## 3C-SiC, aluminum at an interstitial site (Al_i)
DD-RSH-CAM results
remark: this charge state isn't settled
nearest-neighbour distance dNN of Al (neighbour: C), charge +3: 1.89 Å
nearest-neighbour distance dNN of Al (neighbour: C), charge +2: 1.89 Å
nearest-neighbour distance dNN of Al (neighbour: C), charge +1: 1.89 Å